B in place of one Ta atom 4.0 Å below the Al-terminated Al3Ta(110) surface, B relaxes off the site / r2SCAN+rVV10 on rescaled rev-vdW-DF2 geometries (remark: the same calculation in rev-vdW-DF2 missed its lab check on pure metals) / E_subst for B replacing Ta, with μ(B) = E(BH3, gas) − (3/2)E(H2, gas) and μ(Ta) = E(solid Ta) per atom 2.60 eV